A surface Ti atom (bonded to 5 N, and to Cl of the adsorbate; 0.1 Å below the adsorbate-free surface's top heavy atom; one of 3 alike) beside reacted SiCl4 (split into Cl3Si (on Ti) and Cl (on Ti)) on pristine TiN(100) (areal coverage of 0.86 per square nanometer) was studied in RPBE ΔSCF on r2SCAN+rVV10 geometries (remark: its lab check passed, but had no case like this; its calibration, in a metal, may not carry over; other products may be lower), where its core-level Ti 2p3/2 binding energy (from the Fermi level, calibrated to one measured line) equals 454.95 eV.
Interstitial H in GeSi3 (P-4m2) (an ordered alloy) was studied in r2SCAN with HSE06 band edges (remark: a lower state may be missing; this method missed its lab check on levels), where its zero phonon line (electron capture at charge 0) equals 0.63 eV and its relaxation energy (electron capture at charge 0) equals 1.15 eV.
the aqueous-phase hydrolysis of the Ge-Te linkage by H₃O⁺ in the GeH₂(OH)-TeGeH₃ cluster representing GeTe (3 further explicit waters, etchant at 1 mol/L, a second alternative to the lowest path found, direct path with no adduct) was studied in PBE0-D3(BJ)/SMD//B3LYP-D4 (remark: this method missed its lab check; the vibrations don't confirm a saddle; probably too high, as the hydronium must stay beside the bond), where its Gibbs energy barrier at 25 °C (largest rise from the reactants or any minimum reached first) equals 104.6 kJ/mol.
diffusion of the Ni self-interstitial along the Σ5 (210)[001] symmetric tilt grain boundary in fluorite NiSi2 was studied in RPBE (remark: not checked against measurements; a path might leave an antisite behind), where its migration barrier (along [001]) equals 1.67 eV, its migration barrier (along [1-20]) equals 1.67 eV, its migration barrier in the easiest direction minus the bulk's equals 0.27 eV and its migration barrier in the easiest direction minus the bulk's, plus the segregation energy equals -2.03 eV.